ordered Si₀.₇₅Ge₀.₂₅O₂ (#1) was studied in MACE-MPA-0 (machine-learned potential), where its energy relative to the composition-weighted average of GeO₂ and SiO₂ in their C2 forms equals 5.327 meV/atom. ordered Si₀.₂₅Ge₀.₇₅O₂ (#1) was studied in DFT (LDA) (remark: doubtful: it includes the strain energy of another functional's geometry), where its energy relative to the composition-weighted average of GeO₂ and SiO₂ in their C2 forms equals 8.715 meV/atom.